First-principles data

Y3ZrSb5 (space group P63/mcm, No. 193) | r2SCAN+rVV10 | ΔEf -1.05 eV atom⁻¹
Pb13O10Br6 (space group C2/c, No. 15) | DFT-r2SCAN | Br 4p electron count per atom (filled states) 5.4 | occupied Br 4p band center relative to the valence band maximum -2.09 eV
Tl3Ca2PaSe6 (space group C2/m, No. 12) | r2SCAN+rVV10 | Ca-site Vzz 0.58 ×10²¹ V/m² | electric field gradient asymmetry η at the calcium nucleus 0.54 | Ca quadrupolar coupling magnitude 0.572 MHz | highest Ca NQR frequency 0.119 MHz | Pa-site Vzz 2.94 ×10²¹ V/m² | electric field gradient asymmetry η at the protactinium nucleus 0.55
Y6AlBi2 (space group P-62m, No. 189) | r2SCAN+rVV10 | average atomic basin volume of yttrium from Bader analysis 21.5 Å3 | average atomic basin volume of aluminum from Bader analysis 40.6 Å3 | average atomic basin volume of bismuth from Bader analysis 45.8 Å3
Ca2MgSnN (space group P4/mmm, No. 123) | DFT-r2SCAN | elastic stiffness constant C11 110 GPa | elastic stiffness constant C12 17.7 GPa | elastic stiffness constant C13 48.2 GPa | elastic stiffness constant C33 128 GPa | elastic stiffness constant C44 66.6 GPa | elastic stiffness constant C66 34.5 GPa
Sc3HfSi8 (space group Pmm2) | DFT-r2SCAN | Sc 3d electron count per atom (filled states) 2.1 | occupied Sc 3d band center relative to the Fermi level -2.09 eV | Hf 5d electron count per atom (filled states) 3.4 | occupied Hf 5d band center relative to the Fermi level -2.92 eV | Si 3p electron count per atom (filled states) 2.8 | occupied Si 3p band center relative to the Fermi level -3.43 eV
MnMoN2 (space group Pbcm, No. 57) | DFT-r2SCAN | NN Mo–N separation 2.11 Å | NN Mn–N separation 2.15 Å
Nb2VB4 (space group Immm) | DFT-r2SCAN | average QTAIM charge of Nb 1.06 e | average QTAIM charge of V 1.30 e | average QTAIM charge of B -0.85 e
LuPd3 (space group Pm-3m) | DFT-r2SCAN | NN Lu–Pd separation 2.86 Å
LiFe(SeO3)2 (space group I-42d, No. 122) | DFT-HSE06 | max abs(m) in Fe atomic spheres 4.06 Bohr magnetons
Ag2HgAuI6 (space group P1) | r2SCAN+rVV10 | mean atomic volume 34.8 Å³ per atom
CaAg2F5 (space group Pbcn, No. 60) | DFT-r2SCAN | ΔEf -2.26 eV atom⁻¹
CrTiF6 (space group C2/m, No. 12) | r2SCAN+U | Ti quadrupolar coupling magnitude 52.2 MHz | highest Ti NQR frequency 11.2 MHz
IrF3 (space group Fd-3m, No. 227) | DFT-r2SCAN | calculated VBM–CBM gap 1.89 eV
Sr3SbP (space group P21/c, No. 14) | r2SCAN+rVV10 | modulus of elasticity in shear 19.6 GPa | Young's modulus 49.5 GPa | Poisson's ratio 0.26 | crystal density 4.06 g/cm³ | inverse volume compressibility 34.0 GPa | universal anisotropic index 0.48
Sc2Mn3Ir (space group C2/m, No. 12) | DFT-r2SCAN | mean atomic volume 16.3 Å³ per atom